First-principles data

Formula, Symmetry, Case, Theory, Remark, Result, measured
wurtzite mercuric selenide(10-10) surface, P6_3mc, 15.1 Å thick layer, DFT-PBEsol, -, mean nearest-neighbor separation 2.621 Å; film thickness t from the outermost nuclear positions 12.99 Å; closest atom–atom distance 2.546 Å, -
YPbPS, P4/mmm, "(110) surface, 5.7 Å film", DFT-PBEsol, -, ionization energy 3.2 eV, -
BZO, I4/mcm, -, hybrid DFT (HSE06), -, theoretical maximum gap around the Fermi energy 4.684 eV; theoretical E_LUMO − E_HOMO 4.684 eV, "BaZrO3 (cubic perovskite, Pm-3m): band gap 5.33 eV"
ordered PdGe0.5Si0.5, Pmc2_1, "Ni on the Si site (Ni_Si), substitution level 1/8", DFT (r2SCAN), -, average DOS within approximately ±0.4 eV of the Fermi level 0.311 states/eV per atom, -
ordered Ge0.25Si0.75, P3m1, "As on the Si site (As_Si) (site 5 of 9), substitution level 1/27", revPBE, doubtful, M_tot per cell 0.020 Bohr magnetons; largest atomic spin magnetic moment 0.004 Bohr magnetons, -
VAl, P-6m2, -, DFT-PBE, doubtful: it includes the strain energy of another functional's geometry, formation energy per atom -0.2 eV/atom, -
Na2S, Pnma, "(010) surface, 10.8 Å film", DFT-PBE, -, mean nearest-neighbor separation 2.720 Å; film thickness t from the outermost nuclear positions 9.436 Å; closest atom–atom distance 2.655 Å, -
GaBi2InO6, R3, -, DFT-PBE, -, average electron effective mass 1.68 m_e, -
NiPtV(1 1 0) surface, Pmmm, 6.4 Å thick layer, DFT-PBE, -, average DOS within approximately ±0.2 eV of the Fermi level 0.805 states/eV per atom, -
HgInAlO4, Cm, -, DFT-PBE, -, volume per atom 13 Å³ per atom, -
Al2CTe(11-20) surface, R3m, 11.0 Å thick layer, DFT-PBE, -, mean nearest-neighbor separation 2.114 Å; film thickness t from the outermost nuclear positions 10.49 Å; closest atom–atom distance 1.863 Å, -
Zr2HfN3(1 1 0) surface, I4/mmm, 4.5 Å thick layer, DFT-PBE, -, average DOS within approximately ±0.2 eV of the Fermi level 0.398 states/eV per atom, -
cubic potassium manganese trifluoride, -, -, DFT-PBEsol, -, Poisson's ratio (Hill) 0.327; isotropic aggregate VP 5.624 km s⁻¹; aggregate shear-wave velocity VS 2.850 km s⁻¹; Debye temperature ΘD from the average sound velocity 390.6 K, "Poisson's ratio 0.294 (cubic perovskite, 298 K, Hill average of single-crystal elastic constants, ultrasonic pulse), longitudinal speed of sound 5.62 km/s (perovskite structure, polycrystal), transverse speed of sound 3.014 km/s (perovskite, single crystal, 298 K, Hill average of single-crystal constants, ultrasonic pulse), Debye temperature 408.7 K (cubic perovskite, 298 K, from elastic constants, from room-temperature elastic constants, Hill average, ultrasonic pulse)"
PtVSi, F-43m, -, SCAN, -, net magnetic moment μ 0.3 μB per atom, -
NbTaSc2N4(11-20) surface, P-6m2, 4.6 Å thick layer, DFT-PBE, -, surface energy 2.7 J/m2, -
ReCoP, Pnma, "(001) surface, 10.1 Å film", DFT-PBE, -, average DOS within approximately ±0.2 eV of the Fermi level 0.900 states/eV per atom, -
Zn2STe, P-4m2, "neutral S vacancy, 32-atom cell", PBE+D3, -, theoretical maximum gap around the Fermi energy 1.486 eV; theoretical E_LUMO − E_HOMO 1.486 eV, undoped ZnS0.5Te0.5 (alloy): band gap 2.36 eV
wurtzite cuprous chloride(11-20) surface, P6_3mc, 3.7 Å thick layer, hybrid DFT (HSE06), -, ionization energy 6.0 eV, -
Al4Cu3LiO8, C2, "Pb on the Al site (Pb_Al) (site 1 of 3), substitution level 1/8", DFT (r2SCAN), -, M_tot per cell 1 Bohr magnetons; largest atomic spin magnetic moment 0.429 Bohr magnetons, -
CrMoNb3N5, P3m1, -, DFT-PBEsol, -, cell parameter a 2.883 Å; length of lattice vector c 13.88 Å, -
Li2GeO3, Cmc21, "(100) surface, 4.8 Å film", RPBE, -, ionization energy 5.9 eV, -
Zn4Cd4Mg2TeS9, Cm, short dopant–dopant distance, vdW-DF-C09, doubtful: it includes the strain energy of another functional's geometry, energy change ΔE on forming the pair from isolated defects -0.872 eV, -
Zr2Hf2N3, R3m, "C on the N site (C_N) (next to 3 Hf and 3 Zr), biaxially strained by -0.8% in the ordered crystal's own (0001) plane, 1 out of 12", MACE-MPA-0 (machine-learned potential), -, ΔE_sub 1.2 eV, -
ordered InTe0.5Se0.5, Cm, "2D form, 1L", r2SCAN+D3(BJ), -, cleavage energy 0.2 J/m2, -